When ZnGa3 (P4/mmm) (+0.5% strain applied along the [110] axis) is calculated with WC, the density of states within about 0.2 eV of the Fermi level is 0.401 states/eV per atom and the mean Fermi velocity is 11.69 10⁵ m/s.
We ran optB88-vdW on CaCu4In2Sn (R-3m) and found that its density of states within about 0.2 eV of the Fermi level is 0.398 states/eV per atom.
When ordered W0.5Mo0.5 (Cmm2) is calculated with DFT-r2SCAN, the density of states within about 0.2 eV of the Fermi level is 0.504 states/eV per atom.
When Cu5PtNi2 (I4/mmm) is calculated with DFT-r2SCAN, the density of states within about 0.2 eV of the Fermi level is 0.702 states/eV per atom, the shear modulus (Hill average) is 64.86 GPa, the Young's modulus (Hill average) is 174.9 GPa, the elastic constant C11 is 244.9 GPa, the elastic constant C12 is 158.8 GPa and the elastic constant C13 is 173.9 GPa.
When Co3NiCu2 (Amm2) is calculated with DFT-r2SCAN, the density of states within about 0.2 eV of the Fermi level is 0.809 states/eV per atom, the spin polarisation near the Fermi level is -68.60 % and the largest spin moment on one atom is 1.982 μB.
When CsCuCoS2 (I-4m2) (+4.5% uniaxial strain along [001]) is calculated with DFT-PBEsol, the density of states within about 0.2 eV of the Fermi level is 0.843 states/eV per atom, the spin polarisation near the Fermi level is -55.21 %, the largest spin moment on one atom is 1.864 μB, the energy relative to the unstrained cell is 6.140 meV/atom and the uniaxial stress, positive in tension is 2.312 GPa.
When Lu2ZnGe2 (Immm) is calculated with WC, the density of states within about 0.2 eV of the Fermi level is 0.660 states/eV per atom.
When Sr2MgNbO6 (C2/m) (-3% biaxial strain in the (001) plane) is calculated with DFT-r2SCAN, the density of states within about 0.2 eV of the Fermi level is 0.716 states/eV per atom, the energy relative to the unstrained cell is 19.75 meV/atom and the mean in-plane stress, positive in tension is -7.908 GPa.
We ran r2SCAN+D3(BJ) on NbMo2Se4Te2 (P-6m2) (-0.8% strain applied along the [11-20] axis) and found that its density of states within about 0.2 eV of the Fermi level is 0.242 states/eV per atom, its spin polarisation near the Fermi level is -1.73 %, its largest spin moment on one atom is 0.367 μB, its energy relative to the unstrained cell is 0.473 meV/atom and its uniaxial stress, positive in tension is -0.767 GPa.
When HfPd2In (P4/mmm) (+1.6% equibiaxial strain in (001)) is calculated with optB88-vdW, the density of states within about 0.2 eV of the Fermi level is 0.527 states/eV per atom, the mean Fermi velocity is 4.042 10⁵ m/s, the energy relative to the unstrained cell is 4.619 meV/atom and the mean in-plane stress, positive in tension is 2.448 GPa.
When Ag2As2SeS5 (Cm) (at a pressure of 3 GPa) is calculated with DFT-PBEsol, the density of states within about 0.2 eV of the Fermi level is 0.419 states/eV per atom.
When MnCo4Ga5 (P4/mmm) is calculated with optPBE-vdW, the density of states within about 0.2 eV of the Fermi level is 0.477 states/eV per atom, the spin polarisation near the Fermi level is 1.36 % and the largest spin moment on one atom is 2.317 μB.
When ordered CdS0.6Se0.4 (Immm) (sheared by +2.25% between the [001] and [100] axes) is calculated with vdW-DF-cx, the density of states within about 0.2 eV of the Fermi level is 0.197 states/eV per atom.
When Ti3Pd5 (P4/mmm) (-1.2% strain applied along the [100] axis) is calculated with DFT-r2SCAN, the density of states within about 0.2 eV of the Fermi level is 0.639 states/eV per atom, the energy relative to the unstrained cell is 0.454 meV/atom and the uniaxial stress, positive in tension is -0.697 GPa.
We ran HLE17 on hexagonal titanium diboride (sheared by +2.25% between the [1-100] and [11-20] axes) and found that its density of states within about 0.2 eV of the Fermi level is 0.151 states/eV per atom and its mean Fermi velocity is 3.961 10⁵ m/s.
We ran r2SCAN+D3(BJ)-ATM+SOC on WAl4 (I4/m) and found that its density of states within about 0.2 eV of the Fermi level is 0.461 states/eV per atom.